First-principles data

Calculations on Na3Ce2CdS6 (C2/m) with r²SCAN yield an E$_{f}$ of -1.72 eV/atom.

With r²SCAN, we obtain for BaSr2 (Immm) (remark: metallic, and in good metals electrons carry most of the heat) a Pugh ratio (K/G) of 1.90, a longitudinal elastic wave velocity (v$_{l}$) of 2.47 km s⁻¹, a transverse sound velocity of 1.37 km s⁻¹, a mean acoustic wave velocity of 1.53 km s⁻¹, a Θ$_{D}$ of 116 K and a minimal lattice thermal conductivity (k$_{min}$) of 0.19 W/m·K.